| crystal | symmetry | case | theory | electron affinity [eV] |
|---|---|---|---|---|
| YFeF6 | Fm-3m | (001) surface, 4.1 Å film | HSE06 | 4.22 |